When calcium impurity at the CSL Σ3 (111)[1-10] symmetric tilt boundary in face-centred cubic copper (solute at its minimum-energy site, area per solute 0.66 nm²) is calculated with r2SCAN meta-GGA, the shortest Ca-Cu distance from the solute is 2.65 Å, the Bader charge of the Ca solute is 1.20 e and the Voronoi volume of the Ca solute is 13.4 Å³.